First-principles data

Within PET-MAD-S 1.6 (machine-learned potential), SrAu₄As₂ (R3̄m) (remark: without LO-TO splitting) is found to have a top optical phonon of 142 cm-1.
Within SevenNet-l3i5+D3(BJ) (machine-learned potential), COSe (R3m) (+3% biaxial strain in the (10-10) plane) (remark: without LO-TO splitting) is found to have a top optical phonon of 2058 cm-1.
LiSrSeF (P4/nmm) was studied in PET-MAD-S 1.6 (machine-learned potential) (remark: without LO-TO splitting), where its top optical phonon equals 418 cm-1.
Within HSE06 hybrid DFT, H₈Co₃P₂O₁₂ (P2₁/c) (remark: without LO-TO splitting) is found to have a top optical phonon of 3468 cm-1.